Computed values

formula, method, remark, ΔE_rxn (species adsorbed separately) [eV]
"H loss from cyclo[CH2CH2CH2CH2CH2]* to the surface, giving cyclo[CH2CH2CH2CH2CH]* + H*, on N/Ti-terminated TiN(100)", rev-vdW-DF2, not checked against measurements, 1.01